crystal	symmetry	case	theory	density of electronic states g(E) within roughly 0.2 eV on either side of the Fermi level [states/eV per atom]
HfMo2N3	P-3m1, no. 164	on the lattice of HfTa2N3	AM05	0.531